Task: estimate the r²SCAN with HSE06 band edges result for an Al_Ge center in kesterite-type Cu₂ZnGeS₄ (in the growth limit that most favours this defect).
Answer: formation energy in the 0 charge state with the Fermi level at the valence band maximum 0.96 eV and formation energy in the -1 charge state with the Fermi level at the valence band maximum 1.03 eV

Q: What does DFT-r2SCAN give for the Mg₂Ag₂In(201̄) surface in C2/c, No. 15 (Mg-terminated, with Ag₂In beneath)?
A: The directionally averaged tensile surface stress is 2.3 N/m.